Computed values

Formula & Symmetry & Method & Result \\
\hline
BaFeF5 & P21/c & r²SCAN+U & mean phonon frequency (Ba) 99 cm-1; mean phonon frequency (Fe) 282 cm-1; mean phonon frequency (F) 272 cm-1 \\
SmMn(SeO$_3$)$_2$Cl & P$\bar{1}$ & r²SCAN+U & mean phonon frequency (Sm) 129 cm-1; mean phonon frequency (Mn) 166 cm-1; mean phonon frequency (Se) 257 cm-1; mean phonon frequency (Cl) 155 cm-1; mean phonon frequency (O) 430 cm-1 \\
Ca$_5$SeS$_4$ & C2/m & r²SCAN & mean phonon frequency (Ca) 184 cm-1; mean phonon frequency (Se) 137 cm-1; mean phonon frequency (S) 212 cm-1 \\
C$_{12}$H$_2$AgCl$_2$N$_4$ & P2/c & r²SCAN+rVV10 & mean phonon frequency (Ag) 68 cm-1; mean phonon frequency (C) 837 cm-1; mean phonon frequency (N) 532 cm-1; mean phonon frequency (H) 1664 cm-1; mean phonon frequency (Cl) 224 cm-1 \\
CdZn$_3$Te$_4$ & P$\bar{4}$3m & r²SCAN+rVV10 & mean phonon frequency (Cd) 103 cm-1; mean phonon frequency (Zn) 135 cm-1; mean phonon frequency (Te) 114 cm-1 \\
BaAlF$_6$ & R$\bar{3}$m & r²SCAN & mean phonon frequency (Ba) 84 cm-1; mean phonon frequency (Al) 356 cm-1; mean phonon frequency (F) 264 cm-1 \\
Ag$_2$TeSe$_2$S & Cc & r²SCAN+rVV10 & mean phonon frequency (Ag) 69 cm-1; mean phonon frequency (Te) 118 cm-1; mean phonon frequency (Se) 124 cm-1; mean phonon frequency (S) 215 cm-1 \\
double perovskite Ba$_2$MnMoO$_6$ & - & r²SCAN+U & mean phonon frequency (Ba) 101 cm-1; mean phonon frequency (Mn) 188 cm-1; mean phonon frequency (Mo) 263 cm-1; mean phonon frequency (O) 373 cm-1 \\
AlCrV$_2$O$_6$ & R3 & r²SCAN+U & mean phonon frequency (Al) 397 cm-1; mean phonon frequency (Cr) 310 cm-1; mean phonon frequency (V) 298 cm-1; mean phonon frequency (O) 474 cm-1 \\
α-ferric fluoride & - & r²SCAN+U & mean phonon frequency (Fe) 281 cm-1; mean phonon frequency (F) 299 cm-1 \\
AgZnCr4S8 & F-43m & r²SCAN & mean phonon frequency (Ag) 104 cm-1; mean phonon frequency (Zn) 142 cm-1; mean phonon frequency (Cr) 214 cm-1; mean phonon frequency (S) 265 cm-1 \\
AgGe$_2$As$_3$ & Cc & r²SCAN & mean phonon frequency 159 cm-1; Debye temperature of the mean phonon frequency 305 K; widest phonon gap 0 cm-1; zero point energy 29.6 meV/atom; isochoric specific heat at 298 K 0.295 J/(g K) \\
CaSmCuO3Cl & P4/nmm & r²SCAN & mean phonon frequency (Ca) 184 cm-1; mean phonon frequency (Sm) 143 cm-1; mean phonon frequency (Cu) 222 cm-1; mean phonon frequency (O) 389 cm-1; mean phonon frequency (Cl) 153 cm-1 \\
AgPd2(PO4)2 & Fddd & r²SCAN & mean phonon frequency (Ag) 115 cm-1; mean phonon frequency (Pd) 192 cm-1; mean phonon frequency (P) 603 cm-1; mean phonon frequency (O) 507 cm-1 \\
barium tetragermanate & P321 & r²SCAN & mean phonon frequency (Ba) 89 cm-1; mean phonon frequency (Ge) 294 cm-1; mean phonon frequency (O) 490 cm-1 \\
MgSnSe$_2$ & R$\bar{3}$m & r²SCAN & mean phonon frequency (Mg) 178 cm-1; mean phonon frequency (Sn) 75 cm-1; mean phonon frequency (Se) 108 cm-1 \\